Computed values

At the DD-r²SCAN + one-dimensional multiphonon theory with HSE06 coupling level, the vacancy–Zn complex (V_N–Zn_Ga) in GaN (gallium nitride) (total spin moment of 1 μB in the +1 charge state and 0 μB in the 0 charge state) (remark: one charge is never the lowest (negative U); other routes probably dominate; such values missed their lab check badly, and real capture can be far faster) shows a direct MPE electron capture cross section at 300 K (initial charge +1) of 4.2e-20 cm².

At the r²SCAN level, the Ni-doped Σ3 (111)[1-10] coherent twin grain boundary of fcc Rh (number of solute atoms per unit GB area = 1.33 nm⁻²) (remark: this method missed its lab check) shows a solute segregation energy from its most stable site in bulk Rh to the most favourable segregation site (negative for exothermic segregation) of -0.05 eV.

According to transition-state theory on rev-vdW-DF2//r²SCAN+rVV10, the reaction O-H* + POCl3 → O-POCl2* + HCl (first ligand exchange) on (101)-oriented alpha-cristobalite SiO2 with a silanol number of 4.9 OH/nm2 (all single silanols) (in-plane supercell area of 1.63 nm²) (remark: r2SCAN+rVV10 missed its lab check on barriers) has a common logarithm of the rate coefficient in s⁻¹ for reaction from the adsorbed state at T = 300 °C of -1.2 and a common logarithm of the rate coefficient in s⁻¹ for reaction from the adsorbed state at T = 400 °C of 0.7.

According to HSE06, the Ge–C complex (Ge_Ga–C_O) in beta-gallium oxide (C2/m, #12) (charge 0, spin 1/2, on the Ga site with 4 O at a mean 1.84 Å and the O site with 3 Ga at a mean 1.87 Å, about C1 symmetry, nucleus: O with 3 Ga at 1.85 to 1.94 Å, 2.75 Å from the atom with the most spin) has an a_iso(¹⁷O) of -28.7 MHz, an A_dip(¹⁷O) (A∥ = A_iso + 2A_dip) of -7.54 MHz, a quadrupolar coupling constant χ of oxygen-17 of 6.41 MHz, an asymmetry of the EFG tensor of 0.09, a ∫(ρ↑ − ρ↓) dV over the atom's Voronoi cell of 0.050 electrons and a local s-channel spin population (PAW-sphere projection) of 0.003 electrons.

According to ωB97X-D3(BJ), an intermediate of the gas-phase protolysis Ta(OH)3I2 + H2O → Ta(OH)4I + HI (singlet, whose only reacting bonds are the old H-O and the new Ta-O) has an entropy change from the isolated reactants at 298 K and 1 bar of -151.5 J/(mol K) and a sum of Hirshfeld atomic charges Σq over the fragment from reactant 1 of -0.13 e.

At the ωB97M-V/C-PCM//B3LYP-D4 with no outer waters level, the aqueous half-reaction [TiF2(OH)3(H2O)]⁻ + H⁺ + e⁻ ⇌ [TiF2(OH)2(H2O)2]⁻ (remark: the same calculation in ωB97M-V/SMD missed its lab check) shows a standard electrode potential relative to the standard hydrogen electrode (SHE) of -0.46 V.

At the optB88-vdW on rev-vdW-DF2 geometries level, an ordered monolayer of the alcohol C12H26O (R-OH → RO* + ½ H2, R = dodecyl) on bare Pt(111) substrate (2-molecule cell, 4.28 molecules/nm²) (remark: this kind of calculation missed its lab check; such changes were mostly too negative; noisy by about 0.05 eV) shows a coating-induced work function change of -1.01 eV.

At the r²SCAN with semicore states level, an O atom (bonded to 1 Ga and 2 Zn at 1.83 to 1.94 Å) in amorphous Ga-Zn oxide (Ga:Zn = 1:5) (defect-free, quenched sample 5) (remark: such values missed their lab check; a learned potential made the glass) shows a nuclear quadrupole coupling constant C_Q of ¹⁷O of 3.37 MHz.